DFT (r2SCAN) run on CaO in P63/mmc, at 600 K finished: lattice contribution to the thermal conductivity = 19 W/(m K), κ_L (isotopically pure) = 19 W/(m K), lattice thermal conductivity at a grain size of 100 nm = 13 W/(m K), thermal diffusivity α (lattice only) = 8.0 mm²/s, C_V = 2.41 MJ/(m³ K), C_v-weighted anharmonic phonon linewidth as % of frequency = 2.8
DFT (r2SCAN) run on Cu1 In2 P1 S2 in No. 119, T/K = 300 finished: lattice thermal conductivity along the a axis = 8.8 W/(m K), lattice thermal conductivity along [010] = 8.8 W/(m K), κ_L along c = 6.6 W/(m K)